Computed values

formula, symmetry, functional, reflectance (450 nm) [%], reflectance (550 nm) [%], reflectance (633 nm) [%], reflectance (650 nm) [%]
CaCuAlSi2, I-4m2, DFT (r2SCAN), 55, 48, 46, 45
La2MgFeC, P4/mmm, DFT (r2SCAN), 54, 52, 53, 54
Ba3Pt2As4, C2/m, r²SCAN+rVV10, 40, 41, 44, 44
MgNbNi6, P4/mmm, DFT (r2SCAN), 62, 64, 68, 68
CaMn7O12, Im-3, r²SCAN+U, 14, 14, 14, 15
SrMg4Au5, P4/mmm, DFT (r2SCAN), 81, 79, 71, 71
ScZr, Pnma, DFT (r2SCAN), 60, 55, 56, 56
TiNi2Rh, P4/mmm, DFT (r2SCAN), 69, 69, 67, 67